Calculated properties

KYZrO4 (P-421m) by r2SCAN meta-GGA => mass per unit volume 4.42 g/cm^3, energy above the lowest-energy combination of other phases 21 meV per atom, cohesive energy 6.49 eV per atom